Calculated properties

With r²SCAN+rVV10 with HSE06 band edges, we obtain for a vacancy on the mercury sublattice in HgZnTe2 (P-4m2, No. 115) (remark: further charges may be stable) a (0/2-) charge transition level above the VBM of 0.15 eV and a (0/2-) charge transition level below the CBM of 0.82 eV. With HSE06, we obtain for a vanadium atom occupying a tantalum lattice site in M-type lutetium orthotantalate (C2/c, No. 15) a (0/-) charge transition level above the VBM of 2.98 eV, a (0/-) charge transition level below the CBM of 2.74 eV, a (-/2-) charge transition level above the VBM of 3.81 eV and a (-/2-) charge transition level below the CBM of 1.91 eV. With HSE06, we obtain for a fluorine atom occupying an oxygen lattice site in AuSeO3 (P-1, No. 2) (site 2i at 0.39 0.06 0.82) a (+/0) charge transition level above the VBM of 1.05 eV, a (+/0) charge transition level below the CBM of 1.24 eV, a (0/-) charge transition level above the VBM of 1.71 eV and a (0/-) charge transition level below the CBM of 0.57 eV. Calculations on a tellurium–zinc divacancy (V_Te–V_Zn) in zinc-blende ZnTe with r2SCAN yield a (0/2-) charge transition level above the VBM of 1.27 eV.